| compound | symmetry | system | method | remark | result |
|---|---|---|---|---|---|
| Sc$_{2}$HfCdC | P4/mmm | - | DFT-LDA | - | D(E) averaged from about 0.2 eV below to about 0.2 eV above E$_{F}$ 0.771 states/eV per atom |
| PtNi$_{5}$ | P-6m2 | biaxially strained by -1.5% in the (0001) plane | MS-B86bl | - | D(E) averaged from about 0.2 eV below to about 0.2 eV above E$_{F}$ 1.088 states/eV per atom; spin polarization near E$_{F}$ -69.01 %; maximum site-projected spin moment 0.863 Bohr magnetons; energy relative to the unstrained structure 3.338 meV atom⁻¹; mean in-plane stress (negative in compression) -5.353 GPa |
| Lu$_{2}$AsBi | R-3m | biaxially strained by +2.4% in the (0001) plane | HSE06 hybrid DFT | - | D(E) averaged from about 0.2 eV below to about 0.2 eV above E$_{F}$ 0.102 states/eV per atom; energy relative to the unstrained structure 11.16 meV atom⁻¹; mean in-plane stress (negative in compression) 2.738 GPa |
| Ge$_{2}$Sn$_{4}$SiC | Amm2 | [100] axis strained uniaxially by +1.6% | HISS | - | D(E) averaged from about 0.2 eV below to about 0.2 eV above E$_{F}$ 0.086 states/eV per atom; energy relative to the unstrained structure 1.759 meV atom⁻¹; longitudinal stress in uniaxial tension (+) or compression (−) 1.536 GPa |
| Hg$_{2}$PtCu$_{3}$ | P-3m1 | - | DFT-LDA | - | D(E) averaged from about 0.2 eV below to about 0.2 eV above E$_{F}$ 0.326 states/eV per atom |
| HfNi$_{2}$Cu | P4/mmm | - | r2SCAN meta-GGA | - | D(E) averaged from about 0.2 eV below to about 0.2 eV above E$_{F}$ 0.283 states/eV per atom; average Fermi velocity 5.970 10⁵ m/s; Drude plasma energy ħω_p averaged over directions 4.566 eV; basal-plane Drude plasma energy ħω_p 5.141 eV; ħω_p,c 3.112 eV; (ρλ)_avg over directions 14.74 10⁻¹⁶ Ω m² |
| VFeRhPt | Pmmm | - | r2SCAN meta-GGA | doubtful | D(E) averaged from about 0.2 eV below to about 0.2 eV above E$_{F}$ 0.503 states/eV per atom; average Fermi velocity 3.946 10⁵ m/s; spin polarization near E$_{F}$ -75.16 %; maximum site-projected spin moment 3.146 Bohr magnetons |
| Ta$_{2}$NbV$_{2}$N$_{5}$ | P3m1 | - | WC | - | D(E) averaged from about 0.2 eV below to about 0.2 eV above E$_{F}$ 0.108 states/eV per atom |
| W2IrNi | Pmm2 | +3% uniaxial strain along [100] | HSE06 hybrid DFT | - | D(E) averaged from about 0.2 eV below to about 0.2 eV above E$_{F}$ 0.478 states/eV per atom; average Fermi velocity 5.316 10⁵ m/s; longitudinal stress in uniaxial tension (+) or compression (−) 12.70 GPa |
| epsilon-TiO | - | biaxially strained by +3% in the (0001) plane | MN15-L | - | D(E) averaged from about 0.2 eV below to about 0.2 eV above E$_{F}$ 0.107 states/eV per atom |
| In5N3As2 | R-3m | - | r2SCAN meta-GGA | - | D(E) averaged from about 0.2 eV below to about 0.2 eV above E$_{F}$ 0.246 states/eV per atom |
| La$_{2}$NiCuC | P4/mmm | - | r2SCAN meta-GGA | - | D(E) averaged from about 0.2 eV below to about 0.2 eV above E$_{F}$ 0.795 states/eV per atom; Drude plasma energy ħω_p averaged over directions 4.312 eV; basal-plane Drude plasma energy ħω_p 3.662 eV; ħω_p,c 5.381 eV; (ρλ)_avg over directions 11.87 10⁻¹⁶ Ω m²; basal-plane ρλ 16.81 10⁻¹⁶ Ω m² |
| K3NaN4I2 | Cm | - | BEEF-vdW | - | D(E) averaged from about 0.2 eV below to about 0.2 eV above E$_{F}$ 0.673 states/eV per atom |
| La$_{2}$AgSi$_{3}$ | P-6m2 | - | optB88-vdW | - | D(E) averaged from about 0.2 eV below to about 0.2 eV above E$_{F}$ 0.625 states/eV per atom |
| Ag$_{3}$In | I4/mmm | - | GGA-PBEsol | - | D(E) averaged from about 0.2 eV below to about 0.2 eV above E$_{F}$ 0.291 states/eV per atom; average Fermi velocity 12.66 10⁵ m/s; Drude plasma energy ħω_p averaged over directions 8.643 eV; basal-plane Drude plasma energy ħω_p 8.662 eV; ħω_p,c 8.603 eV; (ρλ)_avg over directions 8.828 10⁻¹⁶ Ω m² |
| Sc₂VMoGa₂ | P-4m2 | - | DFT-LDA | - | D(E) averaged from about 0.2 eV below to about 0.2 eV above E$_{F}$ 1.058 states/eV per atom |
| Mo$_{3}$Rh$_{2}$Pt | P3m1 | - | DFT-LDA | - | D(E) averaged from about 0.2 eV below to about 0.2 eV above E$_{F}$ 1.028 states/eV per atom |
| TiRu$_{2}$ | Fd-3m | at the lattice parameters of TiCo$_{2}$ | GGA-PBEsol | - | D(E) averaged from about 0.2 eV below to about 0.2 eV above E$_{F}$ 0.952 states/eV per atom |
| SnMoS$_{4}$ | Cm | biaxially strained by +1.5% in the (100) plane | TM | - | D(E) averaged from about 0.2 eV below to about 0.2 eV above E$_{F}$ 0.324 states/eV per atom |
| Zr$_{4}$CN | Cmmm | biaxially strained by -2% in the (010) plane | HSEsol | - | D(E) averaged from about 0.2 eV below to about 0.2 eV above E$_{F}$ 0.443 states/eV per atom; energy relative to the unstrained structure 17.99 meV atom⁻¹; mean in-plane stress (negative in compression) -9.243 GPa |
| HfSc$_{3}$Ir$_{2}$ | Fmm2 | - | r2SCAN meta-GGA | - | D(E) averaged from about 0.2 eV below to about 0.2 eV above E$_{F}$ 1.130 states/eV per atom |
| CuIn | P6$_{3}$/mmc | [1-100] axis strained uniaxially by -3% | HSE06 hybrid DFT | - | D(E) averaged from about 0.2 eV below to about 0.2 eV above E$_{F}$ 0.375 states/eV per atom; average Fermi velocity 12.01 10⁵ m/s |
| InSn$_{7}$ | I-42m | - | DFT-LDA | - | D(E) averaged from about 0.2 eV below to about 0.2 eV above E$_{F}$ 0.428 states/eV per atom |
| Cu5SbTe2 | I4/mmm | on the lattice of Ni5SbTe2 | DFT-LDA | - | D(E) averaged from about 0.2 eV below to about 0.2 eV above E$_{F}$ 0.336 states/eV per atom |